Computed values

According to r2SCAN ΔSCF on HSE06 geometries, a Zr atom (bonded to 6 O at 2.03 to 2.23 Å; 2.5 Å from the defect's centre; 1.0 Å into the orthorhombic Hf0.5Zr0.5O2 from the interface) at an O vacancy (charge 0; 0.3 Å into the orthorhombic Hf0.5Zr0.5O2 from the interface) in a stack of orthorhombic Hf₀.₅Zr₀.₅O₂(100) slab supported on non-crystalline SiO₂ (remark: atoms' shifts narrowly missed their lab check; one small model of the interface; the alloy is an ordered stand-in) has a Zr 3d BE shift vs. the same atom without the defect of -0.33 eV.
According to HSE06 ΔSCF, a Zr atom (bonded to 1 H at 1.89 Å and 6 O at 2.08 to 2.33 Å; bonded to the added H; 1.6 Å into the amorphous ZrO2 from the interface) at interstitial H (charge -1; 0.3 Å into the amorphous ZrO2 from the interface) in a stack of amorphous ZrO₂/amorphous Al₂O₃ heterostructure (remark: atoms' shifts narrowly missed their lab check; one small model of the interface) has a Zr 3d BE shift vs. the same atom without the defect of -0.69 eV.
At the PBEsol ΔSCF on r2SCAN geometries level, Pt(Hf) in ordered Hf₀.₅Zr₀.₅O₂ in Pc (polar orthorhombic phase, Hf and Zr in alternate (001) planes, charge -2, atom: Zr with 7 O at 2.04 to 2.33 Å and 1 Pt at 2.86 Å, 2.9 Å from the defect) (remark: such values missed their lab check, which had only other elements) shows a Zr 3d BE shift vs. pristine crystal of -0.35 eV.
According to HSE06 ΔSCF on r2SCAN geometries, the (Fᵢ–Hᵢ) defect complex in baddeleyite (zirconium dioxide) (charge 0, atom: Zr with 7 O at 2.06 to 2.37 Å and 1 F at 2.35 Å, 2.4 Å from the defect) (remark: such values missed their lab check, which had only other elements) has a Zr 3d BE shift vs. pristine crystal of 0.32 eV.